Calculated properties

Calculations on W2CoPt (Pmm2) with vdW-DF-cx yield a DOS within ~0.2 eV of E$_{F}$ of 0.586 states/eV per atom, a mean Fermi speed of 4.477 10⁵ m/s, an isotropically averaged Drude plasma energy of 5.056 eV and a (ρλ)_avg over directions of 9.899 10⁻¹⁶ Ω m².

With DFT-HSE06, we obtain for In$_{4}$Al$_{2}$NAs$_{5}$ (Pm, #6) a volume of 24.0 A^3/atom.

With PET-OMAD-S (machine-learned potential), we obtain for In4PSb3 (R3m) an E$_{form}$ of -0.07 eV/atom.

Calculations on Al3NPAs (Imm2) with r²SCAN0 yield a computed minimum direct band gap of 2.146 eV.

Calculations on MgCd$_{2}$Be$_{2}$Te$_{5}$ (I$\bar{4}$m2, #119) (strained +2.25% in shear between [001] and [110]) with DFT-r2SCAN yield a static relative permittivity of 9.5.

With DFT-PBEsol, we obtain for LaAu2Zn2 (I4/mmm) (+0.5% uniaxial strain along [001]) a softest optical mode frequency at q = 0 (negative if unstable) of 57.63 cm-1.

With DFT-r2SCAN, we obtain for Pt$_{3}$Mg$_{2}$Cu (P$\bar{3}$m1, #164) a DOS within ~0.2 eV of E$_{F}$ of 0.456 states/eV per atom.

With MACE-MPA-0 (machine-learned potential), we obtain for lanthanum hafnate (La$_{2}$Hf$_{2}$O$_{7}$) (C2/m, #12) a bulk elastic modulus of 95 GPa.